Ga2Al3N5 (R3m, no. 160) / DFT (PBEsol) / static εr: 9.2
InAl4P3As2 (I-4m2, no. 119), using the InGa4P3As2 cell parameters / DFT (PBEsol) / computed band gap Eg: 1.11 eV